Compound; Symmetry; experimental value; Theory; Formation energy per atom [eV/atom]
CsRb2Re4Te10Tl; R3, rhombohedral; -; r2SCAN+rVV10; -0.46
Y3TaInAlSi4; Pm; -; DFT (r2SCAN); -0.55
C4OTa3Ti2; R-3m, rhombohedral; -; DFT (r2SCAN); -1.19
CaMg2Bi2 intermetallic; R-3m, rhombohedral; -; HSE06+D3; -0.59
Na3O4P; Pmn2_1, orthorhombic; Na3O4P (P-421c): formation enthalpy = -2.494 eV/atom (298 K); DFT (r2SCAN); -2.36
Co8Pt; P-31m; -; DFT (r2SCAN); 0.00
Lu3Sc4MgIr8 intermetallic; Pm-3m, cubic; -; DFT (r2SCAN); -0.99
AgScSe2; Fd-3m; -; DFT (r2SCAN); -1.24